Calculated properties

Compound, Space group, Method, Result
Ag₅SeF₄, "I4/m, No. 87", r2SCAN meta-GGA, interband ε2 (3 eV) 1.6; interband ε2 (5 eV) 3.3
Sr₅Al₂Sn₅, "C2/m, No. 12", r2SCAN meta-GGA, nearest neighbours (Al–Sn) 2.67 Å; nearest neighbours (Sn–Sn) 3.29 Å; nearest neighbours (Sr–Sn) 3.42 Å; nearest neighbours (Sr–Al) 3.44 Å